Mg3Cd3S5Te [#8], neutral vacant S site (site 5 of 5), 36-atom supercell, referenced to the pure elements by DFT-r2SCAN => defect formation energy 3.77 eV
(001) Au3CuIn surface [#14], 4.2 Å thin film by PET-MAD-S 1.6 (machine-learned potential) => surface energy 0.84 J/m²
Ti2AlC [#160], neutral Al-on-Ti antisite (site 1 of 2), 64-atom supercell, referenced to the pure elements by optB88-vdW (remark: doubtful: it includes the strain energy of another functional's geometry) => defect formation energy 1.69 eV
(001) indium tantalate surface [#12], 6.6 Å thin film by DFT-HSE06 => theoretical smallest direct gap 4.016 eV
Co4Ga3Al [#123] by DFT (LDA) => density of states within about 0.4 eV of the Fermi level 0.602 states/eV per atom
NbVO4 [#63] by DFT-PBEsol => density of states within about 0.4 eV of the Fermi level 0.445 states/eV per atom, spin polarisation near the Fermi level 96.46 %, largest spin moment on one atom 1.689 μB
CoPt2Ni [#139] by PET-OMat-S (machine-learned potential) (remark: without LO-TO splitting) => top optical phonon 224 cm⁻¹
(001) BTO surface [#15], 11.9 Å thin film by SevenNet-0 (machine-learned potential) => surface energy 0.53 J/m²
Ti3Ni2Si4 [C2/m], (001) surface, 20.4 Å film by MACE-MPA-0 (machine-learned potential) => surface energy 1.89 J/m²
Ga4AlAsSb4 [#160] by rev-vdW-DF2 (remark: doubtful: it includes the strain energy of another functional's geometry) => energy of formation -0.15 eV per atom
Sr3Ga2As4 [C2/c], Y substituting for Sr (6-fold site), 1 in 12 by DFT-HSE06 => theoretical widest gap near the Fermi level 1.187 eV, theoretical gap between filled and empty levels 0.000 eV
NaTmS2 [R-3m], Zr substituting for Tm, 25% Zr by DFT-PBEsol => lattice constant a 3.871 Å, lattice constant c 19.69 Å, mean distance from the doped site to its 6 nearest neighbours 2.585 Å, change in volume per atom -1.476 %
La2CuSi [#160] by DFT (LDA) (remark: doubtful: it includes the strain energy of another functional's geometry) => energy of formation -0.35 eV per atom
(10-10) ScAuIn surface [#189], 4.4 Å thin film by DFT-PBEsol => theoretical band gap 0.00 eV
Ca3Mg4La [#123] by MACE-MPA-0 (machine-learned potential) => volume 31.2 Å³ per atom
SrZn2GeSi [#107], neutral vacant Sr site, 25-atom supercell, referenced to the pure elements by DFT-HSE06 (remark: doubtful: it includes the strain energy of another functional's geometry) => defect formation energy 2.58 eV